Calculated properties

compound	space group	case	theory	result
orthorhombic CoMn2Si3	Cmmm	uniaxial strain ∥ [100]: +4.5%	CHGNet 0.3.0 (machine-learned potential)	volume 13.6 Å³/atom
YSc3In2N6	Amm2	-3.6% biaxial strain in the (001) plane, other dimensions held	r2SCAN	energy relative to the unstrained cell 52.99 meV/atom; mean in-plane stress, positive in tension -20.33 GPa